{"compound": "K2PtC2", "space_group": "P-3m1", "system": "C-site N (N(C)), substitution level 1/12", "method": "r²SCAN", "substitution energy E_sub [eV]": -0.59}
{"compound": "rhombohedral perovskite LAO", "system": "La-site Sr (Sr(La)), substitution level 1/8", "method": "rVV10", "remark": "doubtful: it includes the strain energy of another functional's geometry", "substitution energy E_sub [eV]": 3.19}
{"compound": "tetragonal tin monoxide", "system": "Sn-site In (In(Sn)), substitution level 1/16", "method": "r²SCAN+rVV10", "substitution energy E_sub [eV]": 0.09}
{"compound": "indium(III) sulfide (In2S3)", "space_group": "P61", "system": "In-site Al (Al(In)) (5-fold site), substitution level 1/12", "method": "LDA", "remark": "doubtful: it includes the strain energy of another functional's geometry", "substitution energy E_sub [eV]": -1.19}
{"compound": "Mo2S3Se", "space_group": "P-3m1", "system": "S-site P (P(S)) (site 1 of 3), substitution level 1/18", "method": "PBE+D3(BJ)", "substitution energy E_sub [eV]": 1.74}
{"compound": "Pd4GeSi", "space_group": "P-6", "system": "Ge-site As (As(Ge)) (site 3 of 3), substitution level 1/6", "method": "PBEsol", "remark": "doubtful: it includes the strain energy of another functional's geometry", "substitution energy E_sub [eV]": 0.42}
{"compound": "2H-gallium(II) sulfide", "system": "Ga-site Pb (Pb(Ga)), +1% biaxial strain in the (0001) plane, 1/16 doping", "method": "AM05", "remark": "doubtful: it includes the strain energy of another functional's geometry", "substitution energy E_sub [eV]": 2.11}
{"compound": "CoNiSi4", "space_group": "R-3m", "system": "Ni-site Cu (Cu(Ni)), substitution level 1/4", "method": "PBEsol", "substitution energy E_sub [eV]": 1.81}
{"compound": "TiNbSi2", "space_group": "Immm", "system": "Mo substituting for Nb, 1 in 8", "method": "PBE", "substitution energy E_sub [eV]": 0.42}
{"compound": "α-cristobalite silica", "space_group": "P43212", "system": "Si-site Sb (Sb(Si)), substitution level 1/8", "method": "PET-OMat-S (machine-learned potential)", "substitution energy E_sub [eV]": 5.99}
{"compound": "CdSiCTe", "space_group": "P3m1", "system": "Si-site B (B(Si)), substitution level 1/9", "method": "PET-OMAD-S (machine-learned potential)", "substitution energy E_sub [eV]": 0.41}
{"compound": "NbMoSSe3", "space_group": "P3m1", "system": "As substituting for S (next to 3 Nb), 1 in 6", "method": "r²SCAN+D3(BJ)", "substitution energy E_sub [eV]": 2.22}
{"compound": "beta-molybdenum digermanide", "space_group": "I4/mmm", "system": "Mo-site Pb (Pb(Mo)), +1% biaxial strain in the (001) plane, 1/9 doping", "method": "PBEsol", "substitution energy E_sub [eV]": 4.74}
{"compound": "C15 HfZn2", "space_group": "Fd-3m", "system": "Sc substituting for Hf, 1 in 8", "method": "PET-OMat-S (machine-learned potential)", "substitution energy E_sub [eV]": -0.17}
{"compound": "GeSi4C5", "space_group": "I-4", "system": "Ge-site Sb (Sb(Ge)), substitution level 1/4", "method": "PBEsol", "substitution energy E_sub [eV]": 2.53}
{"compound": "Sn2S3Te", "space_group": "P3m1", "system": "Te-site Sb (Sb(Te)), substitution level 1/4", "method": "PET-MAD-S 1.6 (machine-learned potential)", "remark": "doubtful: it includes the strain energy of another functional's geometry", "substitution energy E_sub [eV]": 0.40}
{"compound": "GeBi2Sb2Te7", "space_group": "P3m1", "system": "Sn substituting for Sb (site 1 of 2), 1 in 6", "method": "SevenNet-l3i5 (machine-learned potential)", "remark": "doubtful: it includes the strain energy of another functional's geometry", "substitution energy E_sub [eV]": -0.30}
{"compound": "SnMoS2Se2", "space_group": "P3m1", "system": "Sn-site Nb (Nb(Sn)), substitution level 1/4", "method": "PET-OMat-S (machine-learned potential)", "remark": "doubtful: it includes the strain energy of another functional's geometry", "substitution energy E_sub [eV]": -2.51}
{"compound": "lanthanum molybdenum sulfide (LaMo6S8)", "space_group": "R-3", "system": "S-site Br (Br(S)) (4-fold site), substitution level 1/16", "method": "r²SCAN+SOC", "remark": "doubtful: it includes the strain energy of another functional's geometry", "substitution energy E_sub [eV]": 0.55}
{"compound": "Nb2MoN3", "space_group": "P-6m2", "system": "N-site C (C(N)) (next to 3 Mo and 3 Nb), substitution level 1/12", "method": "PET-OMAD-S (machine-learned potential)", "substitution energy E_sub [eV]": 0.85}
{"compound": "MgZnO2", "space_group": "P3m1", "system": "Cu substituting for Zn, 1 in 9", "method": "PBEsol", "substitution energy E_sub [eV]": 2.68}
{"compound": "In7PAs6", "space_group": "R3", "system": "Zn substituting for In (site 1 of 3), 1 in 14", "method": "LDA", "remark": "doubtful: it includes the strain energy of another functional's geometry", "substitution energy E_sub [eV]": 0.74}
{"compound": "In2Ga2As3Sb", "space_group": "Pm", "system": "In-site Cd (Cd(In)) (next to 3 As and 1 Sb), substitution level 1/8", "method": "revPBE+D3(BJ)", "remark": "doubtful: it includes the strain energy of another functional's geometry", "substitution energy E_sub [eV]": 0.53}
{"compound": "Ge3SiO8", "space_group": "Cmmm", "system": "O-site N (N(O)) (site 3 of 3), substitution level 1/16", "method": "PBE", "substitution energy E_sub [eV]": 4.20}